In experiments on GaSe (phase not stated), the electron affinity is 3.35 eV. According to PBE+D3(BJ), a two-dimensional crystal of 2H β-gallium monoselenide (4 layers) has an electron affinity of 4.1 eV.
According to revPBE, the (010) surface of Sn3Ge3SeS2Te3 (Cm) (18.6 Å film) has an electron affinity of 3.8 eV.
At the r²SCAN level, a neutral vacancy on the Te sublattice (site 2 of 2) in a sheet of MoSeTe (36-atom cell) (remark: doubtful) shows an electron affinity of 5.0 eV.
Measurements on ZnSnP2 (chalcopyrite, I-42d) find an electron affinity of 4.25 eV. According to HSE06@PBE, the (110) surface of chalcopyrite zinc tin diphosphide (4.0 Å film) has an electron affinity of 4.0 eV.
According to GGA-PBE, the (11-20) surface of Cd2SeTe (P3m1) (13.3 Å film) has an electron affinity of 4.2 eV.
According to LDA, a two-dimensional crystal of monoclinic Bi<sub>2</sub>Sb<sub>2</sub>Se<sub>3</sub>Te<sub>3</sub> (Pm) (2 layers) (remark: doubtful) has an electron affinity of 5.0 eV.
At the SCAN level, the (110) surface of diamond cubic Si (Fd-3m) (17.4 Å film, hydrogen-capped) shows an electron affinity of 3.7 eV.
According to GGA-PBEsol, the (110) surface of orthorhombic YAl<sub>2</sub>N<sub>3</sub> (Cmc2<sub>1</sub>) (10.0 Å film) has an electron affinity of 1.7 eV.
According to WC, the (110) surface of beta-Y2Si2O7 (C2/m) (16.1 Å film) has an electron affinity of 2.0 eV.
At the GGA-PBEsol level, the (100) surface of orthorhombic hafnium zirconate (Pmmn) (7.2 Å film) shows an electron affinity of 2.4 eV.
As measured, SiO2 (phase not stated) has an electron affinity of 0.9 eV. At the GGA-PBEsol level, the (100) surface of monoclinic silicon(IV) oxide (P2<sub>1</sub>) (13.1 Å film) shows an electron affinity of 4.9 eV.
According to rSCAN, the (101) surface of Ba3In2O6 (I4/mmm) (12.3 Å film) has an electron affinity of 3.3 eV.
According to PBE+D4, the (100) surface of Zn5S2Se3 (I-4m2) (6.0 Å film) has an electron affinity of 3.6 eV.
According to GGA-PBEsol, the (0001) surface of β-Sn3N4 (P63/m) (3.4 Å film) has an electron affinity of 4.9 eV.
According to LDA, the (010) surface of orthorhombic In<sub>2</sub>AlAs<sub>3</sub> (Imm2) (6.3 Å film) has an electron affinity of 4.8 eV.
At the HSE level, the (110) surface of c-boron monophosphide (19.2 Å film) shows an electron affinity of 4.8 eV.
According to r²SCAN+D4, a sheet of LiOH (P4/nmm) (4 layers) has an electron affinity of 0.6 eV.
According to GGA-PBE, the (11-20) surface of trigonal Ga<sub>3</sub>AsSb<sub>2</sub> (P3m1) (8.6 Å film) has an electron affinity of 4.0 eV.
At the revTPSS level, a two-dimensional crystal of 2H-WSSe (3 layers) (remark: doubtful) shows an electron affinity of 3.4 eV.
According to GGA-PBEsol, the (100) surface of TiGeO4 (Pmn21) (7.3 Å film) has an electron affinity of 4.5 eV.
At the GGA-PBEsol level, the (010) surface of monoclinic SnGeSi (Cm) (6.2 Å film, hydrogen-capped) shows an electron affinity of 3.3 eV.
According to LDA, a sheet of Si2Ge2H has an electron affinity of 3.3 eV.
At the revPBE+D3(BJ) level, the (11-20) surface of trigonal MgCd<sub>2</sub>ZnS<sub>4</sub> (P3m1) (6.0 Å film) shows an electron affinity of 3.5 eV.
At the PBE+D3 level, the (10-10) surface of wurtzite SnC (P63mc) (15.4 Å film, hydrogen-capped) shows an electron affinity of 2.9 eV.